- tricopper silicide (P6_3/mmc, #194): RPBE E_ads(O) from RPBE 0.23 eV, E_ads of CO (RPBE) -0.33 eV
- (112) SrSm2FeS5 surface (I4/mcm, #140): RPBE E_ads(O) from RPBE 0.25 eV, E_ads of CO (RPBE) -0.58 eV, RPBE ΔΔE_ads (O − CO) 0.83 eV
- Y2Co12P7 (P-6), (12-31) surface: RPBE E_ads(O) from RPBE -0.898 eV
- (010) CuSn2As3 surface (Cc, #9): RPBE (remark: relaxed again to a volume 9% larger than its try's) E_ads(O) from RPBE 1.21 eV, E_ads of CO (RPBE) -0.37 eV, RPBE ΔΔE_ads (O − CO) 1.58 eV
- (110) half-Heusler MnPtSn surface (F-43m, #216), slab: large: RPBE E_ads(O) from RPBE 0.081 eV
- (10-10) Fe6Ge2B surface (P-62m, #189): RPBE E_ads(O) from RPBE -0.34 eV, E_ads(C) from RPBE 2.31 eV, RPBE adsorption energy difference E_ads(C) − E_ads(O) 2.65 eV
- (110) α-copper(II) pyrovanadate surface: RPBE (remark: relaxed again to an a axis 6% longer than its try's) E_ads(O) from RPBE 3.09 eV, E_ads(Cl) from RPBE 0.76 eV, RPBE adsorption energy difference E_ads(O) − E_ads(Cl) 2.33 eV
- Cu13Si2 (P-1, #2): RPBE E_ads(O) from RPBE 0.18 eV, E_ads of CO (RPBE) -0.51 eV, RPBE ΔΔE_ads (O − CO) 0.69 eV
- CsRu2As2 (I4/mmm), (001) surface: RPBE E_ads(O) from RPBE 0.331 eV, E_ads of OOH (RPBE) 2.96 eV, RPBE ΔΔE_ads (O − OOH) -2.63 eV
- (130) Zr3AlN surface (Cmcm, #63): RPBE E_ads(O) from RPBE -2.747 eV
- (001) NiRhAs surface (P4/nmm, #129): RPBE E_ads(O) from RPBE 1.76 eV, E_ads of OH (RPBE) 0.81 eV, RPBE ΔΔE_ads (O − OH) 0.96 eV
- LiAg2Sn (P63/mmc), (11-20) surface: RPBE E_ads(O) from RPBE -0.12 eV, E_ads of CO (RPBE) -0.30 eV, RPBE ΔΔE_ads (O − CO) 0.18 eV
- (310) FeCo4Al surface (C2/m, #12): RPBE E_ads(O) from RPBE -0.442 eV
- (100) Ni2MnGa surface (I4/mmm, #139), slab: large: RPBE (remark: relaxed again to a c axis 6% longer than its try's) E_ads(O) from RPBE -0.406 eV
- TiWB2 (Amm2, #38): RPBE (remark: −1.47 eV on another face) E_ads(O) from RPBE -1.99 eV
- Fe2Pd3 (Cmcm), (001) surface: RPBE E_ads(O) from RPBE 0.052 eV
- PdGeS (Pca21), (100) surface, slab: large: RPBE E_ads(O) from RPBE 1.239 eV
- (101) thorium sesquisulfide surface (Pnma, #62): RPBE E_ads(O) from RPBE -2.828 eV
- (100) Mn3Co4Si surface (I4/mmm, #139): RPBE E_ads(O) from RPBE -0.937 eV
- (100) hollandite KCr4O8 surface: RPBE E_ads(O) from RPBE 1.07 eV, E_ads(Cl) from RPBE -0.37 eV, RPBE adsorption energy difference E_ads(O) − E_ads(Cl) 1.45 eV
- (001) Mn2Fe5Al surface (I4/mmm, #139): RPBE E_ads(O) from RPBE -0.877 eV
- WC-type NbN (P-6m2), (10-10) surface: RPBE E_ads(O) from RPBE -1.645 eV
- (10-110) YZr4N5 surface (R-3m, #166): RPBE E_ads(O) from RPBE -0.994 eV
- (100) Tb4Pt3Zn surface (Pmm2, #25), slab: large: RPBE E_ads(O) from RPBE -2.76 eV